| Formula | Symmetry | System | Method | Remark | Result |
|---|---|---|---|---|---|
| a free-standing (101) film of 8 cation layers cut from polar orthorhombic (Pca21) Hf0.5Zr0.5O2 | - | polar axis c, Hf and Zr in alternate planes, with 1 HF taken up on each face per 37 Å² cell | r2SCAN+rVV10 | not checked against measurements; it may have no barrier to the lower form; only metastable | average cation Bader charge in cation layer 1 (counted from the positive polar surface) 2.65 e; average cation Bader charge in cation layer 2 (counted from the positive polar surface) 2.66 e; average cation Bader charge in cation layer 3 (counted from the positive polar surface) 2.67 e; average cation Bader charge in cation layer 4 (counted from the positive polar surface) 2.67 e; average cation Bader charge in cation layer 5 (counted from the positive polar surface) 2.67 e; average cation Bader charge in cation layer 6 (counted from the positive polar surface) 2.68 e |
| tantalum metal | Im-3m | under (123)[-1-11] shear, all other stress components relaxed | r2SCAN | - | min. phonon freq. (10.5% shear strain, small-supercell q-points, excl. Γ acoustic modes, imaginary if < 0) 1.25 THz; min. phonon freq. (14% shear strain, small-supercell q-points, excl. Γ acoustic modes, imaginary if < 0) 0.69 THz |
| the aqueous conversion of [Bi(SO4)2(H2O)6]⁻ (distorted dodecahedral, singlet, ligand bound by 2 sulfuryl O) to [Bi(SO4)2(H2O)4]⁻ (pentagonal bipyramidal, singlet, ligand bound by 3 sulfuryl O) | - | balanced by liquid water; ligand, in any protonation state: sulfate | ωB97M-V/SMD//B3LYP-D4 with no outer waters | not checked against measurements | standard Gibbs free energy change at 25 °C -0.4 kJ/mol |
| one H sitting in an O vacancy of amorphous In-Sc oxide having In:Sc = 5:1 | - | H attached to In (1.87 Å) and a second In (2.38 Å), 2.78 Å from the closest O, charge state q = +1 | r2SCAN | a learned potential made the glass; this method's wavenumbers just missed their lab check | highest hydrogen mode frequency, harmonic 1278 cm-1; Bader charge of H -0.49 e |
| aluminum | Fm-3m | S_i at the pure edge dislocation, b = (1/2)⟨110⟩,, Burgers vector b = 1/2⟨110⟩, ξ = ⟨112⟩, glide on (111), linear defect density of 1 per 9.8 Å | PBEsol | - | S nearest-neighbour distance at the dislocation core 2.34 angstrom; q_Löwdin(S) at the dislocation core -0.07 e; core-centre distance of the minimum-energy site 1.5 angstrom; excess Voronoi volume of the lowest-energy site, evaluated in the undecorated dislocation core 5.6 % |
| beta-gallium(III) oxide | C2/m | nearest-neighbor Sn_Ga–Li_Ga pair, charge +1, spin 1, on the Ga site with 4 O at a mean 1.84 Å and the Ga site with 6 O at a mean 2.00 Å, about Cs symmetry, nucleus: Ga with 6 O at 1.93 to 2.07 Å, 2.01 Å from the atom with the most spin, mean of 2 alike | HSE06 | - | nuclear quadrupole coupling constant (NQCC) of gallium-69 10.9 MHz; nuclear quadrupole coupling asymmetry η 0.89; net spin within the atom's Voronoi cell -0.006 electrons; Ns↑ − Ns↓ in the atom's PAW sphere -0.004 electrons; site-projected net spin of p character (PAW sphere) -0.007 electrons |
| a-GaZnO (Ga:Zn = 5:1) | - | Ga atom (neighbours O at 1.79, 1.87 and 1.94 Å; nearest metal Ga at 3.01 Å; 1.7 Å from the defect) at an O vacancy (charge +1; the missing O was bonded to 3 Ga; nearest metals Ga at 1.5 Å, Ga at 1.7 Å, Ga at 3.0 Å, Ga at 3.2 Å and Ga at 3.6 Å) | HSE06 on r2SCAN geometries | a learned potential made the glass; this form is never the stable one in HSE06 | Ns↑ − Ns↓ in the atom's PAW sphere 0.042 electrons; spin-up minus spin-down p occupancy of the atom's PAW sphere 0.068 electrons; l = 2 spin population in the atom's PAW augmentation sphere 0.018 electrons |
| a-Ta₂O₅ surface, OH coverage 4.7 nm⁻² | - | reaction O-H* + O-Ti(OiPr)3* → (O)2Ti(OiPr)2* + iPrOH (later ligand exchange; following O-H* + Ti(OiPr)4 → O-Ti(OiPr)3* + iPrOH; the grafted Ti is bonded to two O and one OH of the surface), 1.27 nm² surface cell | transition-state theory on RPBE//r2SCAN+rVV10 | r2SCAN+rVV10 missed its lab check on barriers; one patch of a glass that a learned potential made; the products lie above the transition state | log₁₀ of the first-order rate constant for crossing the barrier from the start of the path, in s⁻¹, at 100 °C 10.0; log₁₀ of the first-order rate constant for crossing the barrier from the start of the path, in s⁻¹, at 200 °C 10.5; log₁₀ of the first-order rate constant for crossing the barrier from the start of the path, in s⁻¹, at 300 °C 10.9; log₁₀ of the first-order rate constant for crossing the barrier from the start of the path, in s⁻¹, at 400 °C 11.1 |
| PtCl₂(CO)₂(ads) → PtCl(CO)₂(ads) + Cl(ads) on Si-terminated PtSi(011), axes b < a < c, at an Pt precoverage of 17.7 nm⁻² | - | surface cell area 1.58 nm² | rev-vdW-DF2 | this method missed its lab check on clean surfaces' barriers; the surface itself rearranges | apparent activation barrier, referenced to the gas-phase reactant -2.50 eV |
| fluorinated α-Al₂O₃ (0001) surface with an F coverage of 15.3 nm⁻² | - | ligand transfer F* + Al(CH3)3 → CH3* + AlF(CH3)2, which hands CH3 to a top Al atom (originally bonded to 3 O and 3 F; already with 1 CH3 in place of as many F), 1.37 nm² surface cell | r2SCAN+rVV10 | not checked against measurements; a surface atom is also pulled from its site; other bonds change too; the product has a lower form | ΔE_rxn (separated reactants → separated products) 2.84 eV; energy of the desorbed gaseous product relative to its adsorbed state 2.55 eV |
| SiH₂Cl₂/InAs(110) adsorption system with a bare substrate | - | molecular adsorption, coverage 0.64 nm⁻² | r2SCAN+rVV10 | this method missed its lab check; at best metastable, as a reacted form is lower in r2SCAN+rVV10 | adsorption energy, negative when adsorption is favourable -0.54 eV |
| InGaZnO4 (R3m) with P on 11.1% of the Zn sites (1.4×10²¹ cm⁻³) | - | crystal with Ga and Zn in separate layers, periodic array of neutral dopants, at the undoped r2SCAN lattice, site symmetry m, no spin-orbit coupling | r2SCAN | the same calculation in HSE06 missed its lab check; the host is distorted throughout the cell; another form is close in energy, and other methods may prefer it | optical effective mass along the c axis (undoped host, rigid bands, same electron concentration) 0.519 m0; basal-plane (⊥ c) electron conductivity mass of the pristine host under equivalent rigid-band n-type doping 0.444 m0 |
| Zn₄SeS₃ | P-43m | Cl_Se, atomically ordered alloy | HSE06 + a hydrogenic model with r2SCAN's band mass | the host's gap may be too narrow; this method missed its lab check | (+/0) defect level above the top of the valence band 3.00 eV; (+/0) defect level below the bottom of the conduction band 0.03 eV |
| tetragonal P42/nmc phase of HfO₂ with Al (12.5% of cation sites) and Si (6.25% of cation sites), charge-balanced by vacancies on 3.12% of the O sublattice | - | 0 GPa, Hf₂₆Al₄Si₂O₆₂ quasirandom supercell, single configuration | r2SCAN+rVV10 | this method missed its lab check; the tetragonal cell is distorted, and is tetragonal only on average | energy referenced to the polar Pca21 structure -88.6 meV per formula unit |
| α-germanium | - | Pt_Ge, at the measured lattice, charge +1, spin 1/2, about C3v symmetry, nucleus: Ge with 4 Ge at 2.45 Å, 6.14 Å from the atom with the most spin, mean of 3 alike | DD-PBE0 on HSE06 geometries | sensitive to the k-mesh | net spin within the atom's Voronoi cell 0.025 electrons |
| zinc-blende indium(III) phosphide | - | nearest-neighbor Cd_In–C_P pair, charge -1, spin 1/2, about C3v symmetry, nucleus: In with 4 P at 2.55 to 2.57 Å, 6.57 Å from the atom with the most spin, mean of 3 alike | r2SCAN on HSE06 geometries | the isotropic part lacks core polarization; in a test radical the isotropic part was over 25% off the all-electron value | ¹¹⁵In isotropic hyperfine constant 8.74 MHz; axial hyperfine parameter b for indium-115 (with A∥ = a + 2b) 3.63 MHz |
| a-InZnO (In:Zn = 1:3) | - | Zn atom (neighbours O at 1.97, 1.98 and 2.00 Å; H at 1.61 Å; nearest metal Zn at 2.82 Å; 1.61 Å from the defect) at an O vacancy holding one H (charge +1; as H on metal; the missing O was bonded to 1 In and 3 Zn; nearest metals Zn at 1.7 Å, Zn at 2.2 Å, In at 2.2 Å, Zn at 2.5 Å and Zn at 3.2 Å) | LAK ΔSCF on r2SCAN geometries | not checked against measurements; a learned potential made the glass; without the cell's charged background, about 0.2 eV higher per unit of positive charge | XPS chemical shift ΔEb of the Zn 2p level relative to its mean in the defect-free film 0.59 eV |
| V_C near the SiO₂/4H-SiC(11-20) interface | - | site coordinated to 4 Si in the 4H-SiC layer, at a distance of 5.3 Å from interface 1 | HSE06 | one site in one model; a metastable level; this method missed its lab check; includes rebonding | optical transition level for charge -1 → -2 above EV of 4H-SiC 3.61 eV; E_rel (q: -1 → -2, after the vertical transition) 0.84 eV; optical transition level for charge -2 → -1 above EV of 4H-SiC 2.18 eV; E_rel (q: -2 → -1, after the vertical transition) 0.60 eV; offset ΔQ of the potential energy minima in the configuration coordinate diagram, -1/-2 4.6 amu^½ Å |
| amorphous In-Ga oxide (In:Ga = 1:2) | - | Ga atom (bonded to 4 O at 1.83 to 1.94 Å), defect-free, quenched sample 5 | r2SCAN | such values missed their lab check; a learned potential made the glass | ⁷¹Ga quadrupolar coupling constant C_Q -20.9 MHz; asymmetry parameter of the nuclear quadrupole interaction 0.88 |
| Si(111):H | - | neutral Pb atom on Si's site, 1.15 nm² surface cell | r2SCAN+rVV10 | - | average Pb–host bond length in the topmost atomic layer 2.58 angstrom; average Pb–host bond length for Pb in the second atomic layer 2.58 angstrom; mean Pb–host bond distance with Pb in the 3rd atomic layer 2.59 angstrom; mean Pb-host bond length in the third subsurface layer 2.57 angstrom; mean length of the Pb atom's bonds to the host (in the eighth atomic layer) 2.56 Å |
| palladium silicide | P-62m | migration of the tungsten interstitial | PBEsol on r2SCAN geometries | not checked against measurements; a lower, disordered structure isn't counted; the whole cell distorts, so it may depend on the cell's size | barrier to migration parallel to the (001) plane 1.98 eV; barrier to long-range 3D migration 2.41 eV; solution energy at the highest saddle point, relative to bulk W 4.96 eV |
| RuCl4 adsorbed on Ru(0001) precovered with 23.6 B per nm² | - | 1.02 nm² cell | RPBE//rev-vdW-DF2 | the same calculation in rev-vdW-DF2 missed its lab check on clean surfaces; the surface itself rearranges; a bond is so stretched that an adsorbate may be little more than its pieces; an adsorbed state may be short-lived; the layer has a lower arrangement that the search missed; the search may have missed a lower arrangement of the layer | surface binding energy of the adsorbate, Eb (negative if bound) -2.76 eV |
| Si₃H₈(ads) → SiH₃SiH₂SiH₂(ads) + H(ads) on WSi₂(112) (tetragonal, Si termination, Cl precoverage 8.0 nm⁻²) | - | surface cell area 1.24 nm² | r2SCAN+rVV10//rev-vdW-DF2 | the same calculation in rev-vdW-DF2 missed its lab check on clean surfaces' barriers; the layer has a lower arrangement that the search missed; the surface itself rearranges; counts from the reactant's rearranged layer; the top may be too high, as its layer is in a higher form than the reactant's; may include a further rebuilding of the surface; it binds differently on the clean surface | transition-state destabilisation relative to the clean surface, both energies referenced to the gas (positive = less stable) 0.59 eV |
| SiH₂Cl₂* → SiHCl₂* + H* on Mo₃Si(110), Si-terminated, 3.0 CO nm⁻² precoverage | - | surface cell area 1.35 nm² | r2SCAN+rVV10//rev-vdW-DF2 | the same calculation in rev-vdW-DF2 missed its lab check on clean surfaces' barriers; an adsorbed state may be short-lived; it may split as it lands; the top lies below the separated reactants or products | activation barrier relative to the adsorbed reactant 0.14 eV |